With r2SCAN+rVV10, we obtain for InLiKCl3 in P2_1/m an electron DOS effective mass of 4.4 mₑ, a conduction band effective density of states N_c at 300 K of 2.3e+20 per cm³, a gap to the next-higher conduction band of 0.00 eV, an effective hole mass of 6.1 mₑ, an effective hole mass for density of states calculations of 9.6 mₑ and a N_V (300 K) of 7.4e+20 per cm³.
With r2SCAN+rVV10, we obtain for La3AsS6 in Cmc2_1 a distance between the nearest arsenic and sulfur atoms of 2.27 Å and a distance between the nearest lanthanum and sulfur atoms of 2.82 Å.